Computed values

* Si-terminated bare CoSi₂(111) surface (outermost trilayer Si-Co-Si), surface Co atom (bonded to 7 Si; 0.7 Å below the surface's top heavy atom; one of 9 alike): r2SCAN+rVV10 distance from Co to its nearest bonded Si neighbour 2.26 Å, longest Co-Si bond distance 2.31 Å